Calculated properties

| Formula | Case | Method | Remark | Result |
|---|---|---|---|---|
| gaseous TiF3 | - | PBE0-D3(BJ) | - | dipole moment 0.00 D; E_HOMO -7.24 eV; calculated HOMO–LUMO gap 4.79 eV; ZPE correction to the electronic energy 15.9 kJ mol⁻¹; S°_298 301 J/(mol K); harmonic wavenumber of the most intense infrared absorption 767 cm⁻¹ |
| bond-breaking step that turns adsorbed CH2NH2 into adsorbed CHNH2 plus hydrogen adatom on N/Ti-terminated TiN(100) | - | rev-vdW-DF2 | not checked against measurements | ΔrE for separately adsorbed species 1.18 eV |
| otherwise H-terminated Si(110) | band of the umbrella of SiH3 bonded to Si (one mode per cell) at the reacting site before the step SiH3* → SiH* + H2(g) (at two bonded surface atoms (Si-SiH3 and Si-H)), cell area 1.3 nm² | rev-vdW-DF2 | not checked against measurements | infrared band strength per cell for out-of-plane polarisation 96 km/mol |
| reaction of TaI5 with N2H4 to form Ta(NH2NH)I4 and HI in the gas phase | - | PW6B95-D3(BJ)//ωB97X-D3(BJ) | the same calculation in ωB97M-V missed its lab check on activation energies | TS enthalpy at 298 K relative to separated reactants (singlet pathway, step 1 of 2) -46.1 kJ mol⁻¹ |
| a free-standing (010) film of 6 cation layers cut from polar orthorhombic (Pca21) ZrO2 | polar axis c, with 4 H2O taken up on each face per 27 Å² cell | r2SCAN on r2SCAN+rVV10 geometries | the same calculation in r2SCAN+rVV10 missed its lab check | surface energy per unit area (mean of both faces, relative to the crystal and free H2O at 0 K) -0.87 J m⁻²; average adsorption energy E_ads per H2O molecule, referenced to the clean slab (negative if favourable) -1.144 eV |
| the gas-phase reaction Zr(N(CH3)2)3Cp → Zr(CH3NCH2)(N(CH3)2)Cp + HN(CH3)2 | - | ωB97M-V//PBE0-D3(BJ) | this method missed its lab check on main-group barriers; the saddle lies below the separated products | single-step activation enthalpy at 298 K 130.3 kJ mol⁻¹ |
| CH3CH2CH3* → CH3CH2CH2* + H* on Rh(211) | - | harmonic transition-state theory on RPBE//rev-vdW-DF2 | the reactant is unbound in this method, so this means little | decadic logarithm of the forward rate coefficient in s⁻¹ at 200 °C 7.8; decadic logarithm of the forward rate coefficient in s⁻¹ at 300 °C 8.7; decadic logarithm of the forward rate coefficient in s⁻¹ at 400 °C 9.3 |
| beta-gallium oxide | N_i defect, charge +2, spin 1/2, about C1 symmetry, nucleus: Ga with 6 O at 1.89 to 2.21 Å, 2.78 Å from the atom with the most spin | PBEsol on HSE06 geometries | - | ⁶⁹Ga quadrupole coupling constant 19.0 MHz; Voronoi spin population of the atom 0.007 electrons |